Q: What does MACE-MPA-0 (machine-learned potential) give for PtCo₃SiGe₃ (Pm, monoclinic)?
A: The formation energy per atom is -0.36 eV/atom.

Q: What does r2SCAN meta-GGA give for AgGeF₆ (P1̄, triclinic) (remark: doubtful: it includes the strain energy of another functional's geometry)?
A: The formation energy per atom is -2.11 eV/atom.

Task: estimate the DFT (PBEsol) result for Ni2AuSn (Fm-3m).
Answer: formation energy per atom -0.15 eV/atom

Q: What does PET-OMat-S (machine-learned potential) give for MgCd₃Te₄ (Cm, monoclinic) (Cm ordering, 46% unlike pairs)?
A: The formation energy per atom is -0.57 eV/atom.

Q: What does PET-OMAD-S (machine-learned potential) give for a sheet of Al2Te3?
A: The formation energy per atom is -0.34 eV/atom.

Q: What does DFT (PBE) give for BaPd₂Bi₂ (P4/mmm, tetragonal) (remark: doubtful: it includes the strain energy of another functional's geometry)?
A: The formation energy per atom is -0.49 eV/atom.

Task: estimate the DFT (PBEsol) result for C15 MgCu₂.
Answer: formation energy per atom -0.14 eV/atom
In experiments on MgCu2 (Fd-3m), the formation enthalpy is -33.55 kJ/mol (298 K).

Q: What does revTPSS give for PtNi₄Zn₅ (C2/m, monoclinic) (remark: doubtful: it includes the strain energy of another functional's geometry)?
A: The formation energy per atom is -0.33 eV/atom.

Q: What does DFT-LDA give for LaYSc₂O₆ (P3m1, trigonal) (remark: doubtful: it includes the strain energy of another functional's geometry)?
A: The formation energy per atom is -3.74 eV/atom.

Q: What does DFT-LDA give for AlBNAs (P6̄m2, hexagonal)?
A: The formation energy per atom is -0.29 eV/atom.

Q: What does r2SCAN+rVV10 give for Ga₂AlPAs₂ (Pm, monoclinic)?
A: The formation energy per atom is -0.52 eV/atom.

Task: estimate the PET-OMat-S (machine-learned potential) result for Fe3Co2Pt (Cmmm).
Answer: formation energy per atom -0.05 eV/atom

Task: estimate the vdW-DF-C09 result for P2Pd (I4/mmm).
Answer: formation energy per atom 0.16 eV/atom

Task: estimate the PBE+U result for Li₄Mn₃ZnO₈ (C2/m, monoclinic).
Answer: formation energy per atom -2.08 eV/atom

Q: What does DFT (PBE) give for PbB₂GeO₆ (R3̄, rhombohedral)?
A: The formation energy per atom is -1.86 eV/atom.

Q: What does MACE-MPA-0 (machine-learned potential) give for In₂AlP₂As (P3m1, trigonal)?
A: The formation energy per atom is -0.32 eV/atom.

Task: estimate the DFT (PBE) result for Fe₃CoPtNi (P3m1, trigonal) (remark: doubtful: it includes the strain energy of another functional's geometry).
Answer: formation energy per atom -0.01 eV/atom

Q: What does MACE-MPA-0 (machine-learned potential) give for Ag₂InGaSe₄ (Ama2, orthorhombic)?
A: The formation energy per atom is -0.39 eV/atom.

Task: estimate the DFT (PBEsol) result for Ni₅AuSn₂ (Amm2, orthorhombic).
Answer: formation energy per atom -0.16 eV/atom

Q: What does DFT-LDA give for Sn2CSi5 (Cmm2)?
A: The formation energy per atom is 0.36 eV/atom.

Q: What does SevenNet-0 (machine-learned potential) give for PbSi₇C₈ (P3m1, trigonal)?
A: The formation energy per atom is 0.05 eV/atom.

Task: estimate the DFT (PBE) result for beta-Mn₃Al₉Si.
Answer: formation energy per atom -0.27 eV/atom

Q: What does DFT (PBEsol) give for MgHgZn₂O₄ (Ima2, orthorhombic)?
A: The formation energy per atom is -1.42 eV/atom.

Q: What does MACE-MPA-0 (machine-learned potential) give for NiGeS₂ (P3̄m1, trigonal)?
A: The formation energy per atom is -0.13 eV/atom.

Q: What does DFT (PBE) give for GePb₂C₃ (C2/m, monoclinic)?
A: The formation energy per atom is 1.00 eV/atom.

Task: estimate the PBE+D3(BJ) result for K₂PbSiO₄ (Pmmm, orthorhombic).
Answer: formation energy per atom -1.35 eV/atom

Q: What does DFT-LDA give for InAuO (Cmme, orthorhombic)?
A: The formation energy per atom is -0.40 eV/atom.

Task: estimate the DFT (PBEsol) result for La₃TiO₆ (P6̄2m, hexagonal).
Answer: formation energy per atom -3.19 eV/atom

Q: What does MS2 give for Hg₆SeSTe₄ (C222, orthorhombic) (remark: doubtful: it includes the strain energy of another functional's geometry)?
A: The formation energy per atom is -0.14 eV/atom.

Q: What does DFT (PBE) give for IrCu2Al (P4/mmm)?
A: The formation energy per atom is -0.07 eV/atom.

Task: estimate the r2SCAN meta-GGA result for Co₂InSb (P2₁, monoclinic) (remark: doubtful: it includes the strain energy of another functional's geometry).
Answer: formation energy per atom 0.25 eV/atom

Task: estimate the MACE-MPA-0 (machine-learned potential) result for KAlZr2O6 (Amm2).
Answer: formation energy per atom -2.92 eV/atom